Simulation summary

Hf2MoV2W in C2/m
functional: PBE
⟨d⟩ from the Hf site to its 16 NNs: 3.124 Å